{"formula": "wurtzite zinc monoxide", "sg": "P63mc, No. 186", "case": "sulfur-lithium pair (S_O–Li_Zn), charge -1, atom: Li with 3 O at 1.93 to 1.94 Å and 1 S at 2.27 Å, part of the defect", "xc": "HSE06 ΔSCF on r2SCAN geometries", "remark": "such values missed their lab check, which had only other elements", "core-level Li 1s binding-energy shift (relative to Li on Zn's site at charge -1) [eV]": -0.11}
{"formula": "RuCpEt(CO)2 adsorbed on Ru(0001), with a quarter layer of O in hcp hollows (2×2)", "case": "coverage 0.99 per nm², intact", "xc": "rev-vdW-DF2", "remark": "not checked against measurements; at best metastable, as a reacted form is lower in r2SCAN+rVV10", "adsorption energy (negative if bound) [eV]": -2.34}
{"formula": "splitting of cyclo[CH2CH2CHCHCH] into cyclopentadiene and atomic hydrogen on iridium (211) (all species adsorbed)", "xc": "r2SCAN+rVV10//rev-vdW-DF2", "remark": "not checked against measurements", "reaction energy (each species adsorbed separately) [eV]": -0.91}
{"formula": "unpassivated RuO2(110) surface", "case": "removal of one surface atom as Ru(g), 1.18 nm² cell", "xc": "RPBE//r2SCAN+rVV10", "remark": "not checked against measurements; an upper bound; its electronic state is in doubt", "removal energy (at the easiest site found, with any ligands taken from the surface) [eV]": 6.71}